formula & space group & system & functional & remark & result \\
\hline
LiY3Si2O8F2 & C2/c & holes & r²SCAN + SOC & The holes are so heavy that they may hop rather than move in bands, which the calculation assumes & 600 K Seebeck coefficient when doped to 1e+18 carriers per cubic centimeter 776 uV/K; 600 K Seebeck coefficient when doped to 1e+19 carriers per cubic centimeter 578 uV/K; 600 K Seebeck coefficient when doped to 1e+20 carriers per cubic centimeter 379 uV/K; 600 K Seebeck coefficient when doped to 1e+21 carriers per cubic centimeter 181 uV/K \\
PdAgO$_2$ & P2/m & - & r²SCAN & - & heat of formation -0.44 eV per atom \\
CrGaCoO$_4$ & P4$_1$22 & T/K = 300 & r²SCAN+U & - & frequency below which phonons contribute 50% of κ$_L$ 69 1/cm; frequency below which phonons contribute 90% of κ$_L$ 126 1/cm \\
Bi$_2$Ca$_2$Se$_5$ & P$\bar{3}$m1 & T/K = 300 & r²SCAN+rVV10 & - & κ-weighted median phonon group velocity for transport along the least conductive direction 0.86 km s⁻¹; median lifetime of phonons carrying heat along the worst-conducting direction 85 ps \\